DFT results

DFT-PBEsol predicts that BiCo3InS2 [#166] (ε_biax = +3% in the (0001) plane, all other strains zero) has a calculated band-gap energy of 0.00 eV. vdW-DF2 gives AlInN6Sc4 [#8] ([100]–[010] shear strain: +3.6%) a calculated band-gap energy of 1.06 eV. HSE06@PBE predicts that Al2GaInO6 [#146] ([1-100]–[0001] shear strain: +2.25%) has a calculated band-gap energy of 4.92 eV. HSE06@PBE predicts that Al2AsGaN2 [#4] has a calculated band-gap energy of 2.88 eV. PW91 gives GeO8Ti3 [#47] a calculated band-gap energy of 1.23 eV. optB88-vdW predicts that Zr3NbC4 [Pm-3m] has a calculated band-gap energy of 0.00 eV. LAK gives In2NiO6Sn [#187] a calculated band-gap energy of 0.00 eV. hybrid DFT (HSE06) predicts that β-NaS [#194] (+0.5% uniaxial strain parallel to [0001]) has a calculated band-gap energy of 2.35 eV. HSE06@PBE gives Cs4Au6S5 [P31m] a calculated band-gap energy of 3.12 eV. revPBE predicts that Al2BaHfO6 [#123] has a calculated band-gap energy of 2.07 eV. HSEsol gives Au6CdSe6Zr [#146] (external pressure of 4 GPa) a calculated band-gap energy of 0.73 eV. WC predicts that Ga2InO6Sc [#146] ((0001) plane strained biaxially by -1.5%) has a calculated band-gap energy of 3.08 eV.